{"compound": "trigonal cesium cerium iodide (Cs2CeI6)", "space_group": "P-3m1, no. 164", "method": "SG4", "single-crystal elastic constant C13 [GPa]": 2.56, "single-crystal elastic constant C33 [GPa]": 11.65, "single-crystal elastic constant C44 [GPa]": 1.21, "Poisson's ratio from the Hill-averaged bulk and shear moduli": 0.312, "longitudinal sound velocity v_l (polycrystalline) [km s⁻¹]": 1.557, "S-wave velocity of the polycrystalline material [km s⁻¹]": 0.813}
{"compound": "tetragonal intermetallic VAu", "space_group": "P4/mmm, no. 123", "method": "optPBE-vdW", "remark": "not the ground state; doubtful", "single-crystal elastic constant C13 [GPa]": 158.9, "single-crystal elastic constant C33 [GPa]": 218.2, "single-crystal elastic constant C44 [GPa]": 98.85, "Poisson's ratio from the Hill-averaged bulk and shear moduli": 0.356, "longitudinal sound velocity v_l (polycrystalline) [km s⁻¹]": 4.302, "S-wave velocity of the polycrystalline material [km s⁻¹]": 2.033}
{"compound": "NbRuGe", "space_group": "P-6m2", "method": "HSE06", "single-crystal elastic constant C13 [GPa]": 96.37, "single-crystal elastic constant C33 [GPa]": 419.9, "single-crystal elastic constant C44 [GPa]": 72.07, "Poisson's ratio from the Hill-averaged bulk and shear moduli": 0.317, "longitudinal sound velocity v_l (polycrystalline) [km s⁻¹]": 6.133, "S-wave velocity of the polycrystalline material [km s⁻¹]": 3.177}
{"compound": "trigonal lithium hafnium bromide (Li2HfBr6)", "space_group": "P-31m, no. 162", "method": "rev-vdW-DF2", "single-crystal elastic constant C13 [GPa]": 4.54, "single-crystal elastic constant C33 [GPa]": 24.42, "single-crystal elastic constant C44 [GPa]": 5.11, "Poisson's ratio from the Hill-averaged bulk and shear moduli": 0.247}